DFT results

Crystal; Case; Functional; Remark; Result
amorphous InGaZnO4; one Kr atom, at one cell's bottleneck, in a ring of 3 Ga, 2 In, 1 Zn and 6 O atoms, centred 0.95 Å from the nearest atom of the undisturbed glass, closest contact Kr to Zn 2.45 Å; r²SCAN+rVV10; "not checked against measurements; a learned potential made the glass; bonds of the glass change; one of the path's saddles is unconfirmed, so the barrier may be too low; a lower path may be missing; the energy may include a settling of the glass"; barrier to diffusion (highest point of the easiest path through the glass, relative to the lowest site) 2.65 eV
gas-phase addition of BCl3 to Ta((CH3)3CN)(N(CH3)2)3 giving Ta(BCl2NC(CH3)3)(N(CH3)2)3Cl; -; r²SCAN-D4//ωB97X-D3(BJ); "not checked against measurements; a lower saddle may exist"; transition-state enthalpy at 298 K (relative to the separated reactants, singlet path, step 2 of 2) -113.1 kJ/mol
rutile GeO2 (P42/mnm) with Mo on 6.25% of the Ge sites (2.2×10²¹ cm⁻³); periodic array of neutral dopants, at the undoped r2SCAN lattice, no spin-orbit coupling; DFT-r2SCAN; not checked against measurements; dopant scattering potential for electrons (rms matrix element times cell volume, between states 0.90 Å⁻¹ apart and 1.89 eV from the band edge) 44 eV Å³
amorphous In-Ga oxide (In:Ga = 3:1); In atom (bonded to 6 O at 2.07 to 2.38 Å), defect-free, quenched sample 7; LAK on r²SCAN geometries; "such values missed their lab check, which had only other elements; a learned potential made the glass"; quadrupole coupling C_Q of ¹¹⁵In 206 MHz